First-principles data

CrHg11Mg4Se16 in I-42m | HSE06 | calculated band gap: 0.71 eV
alpha-GeO3Sr, (110)-oriented surface | r²SCAN | surface formation energy: 0.77 J/m2
B6Co21Hf2 in Fm-3m | r²SCAN | elongation of the Wulff shape: 1 | Wulff shape flatness: 1 | Wulff-averaged surface energy: 2.63 J/m2 | energy of formation for a particle 5 nanometres in size: -0.012 eV atom⁻¹ | equilibrium morphology sphericity: 0.97
VFe14Al in Pm-3m | r²SCAN | mass density: 7.54 g/cc | decomposition energy (negative if stable): 20 meV atom⁻¹ | cohesive energy Ec: 4.67 eV atom⁻¹ | DOS at the Fermi level: 0.53 per eV per atom
FeI4Li2 in Pnma | r2SCAN+rVV10 | mass density: 4.40 g/cc | decomposition energy (negative if stable): 38 meV atom⁻¹ | cohesive energy Ec: 2.89 eV atom⁻¹
wurtz-stannite Cu2HgS4Si, (110)-oriented surface | r2SCAN+rVV10 | surface formation energy: 0.42 J/m2
Mg8S24SrZn15 in P1 | r2SCANh | average volume per atom: 21.1 Å³/atom
L11 PdPt in R-3m, (01-12)-oriented surface | r²SCAN | surface formation energy: 1.65 J/m2
In2O7Ti2 in Fd-3m | HSE06 | bulk modulus K at the HSE06 level: 211 GPa | HSE06 shear modulus G: 65 GPa | modulus of elasticity (HSE06): 178 GPa
Cu8O40SbTi15 in P1 | HSE06 | calculated band gap: 1.27 eV
AlAuS4Zn2 in I-42m | PBEsol | bulk modulus: 82 GPa
AgAl5 in P-3m1 | r²SCAN | degree of current spin polarization (negative when minority-spin dominated): 0.00 % | smallest unscreened plasma frequency for any polarisation direction: 7.66 eV | largest principal plasma frequency: 9.08 eV | electron mean free path–resistivity product λρ_0: 8.0 10⁻¹⁶ Ω m² | (ρλ)_min (best transport axis): 7.4 10⁻¹⁶ Ω m² | product of bulk resistivity and mean free path along the least favourable axis: 9.8 10⁻¹⁶ Ω m²
RhYZn in Pnma | r²SCAN | net magnetization: 0.00 μB per atom
NaPm3Se4 in Pm-3m | r2SCAN+rVV10 | mass density: 6.28 g/cc | decomposition energy (negative if stable): -15 meV atom⁻¹ | DOS at the Fermi level: 0.22 per eV per atom
LiBi3S5 in C2/m | r²SCAN | net magnetization: 0.00 μB per atom
Th2Al in I4/mcm, (332) surface | r²SCAN | work function: 3.46 eV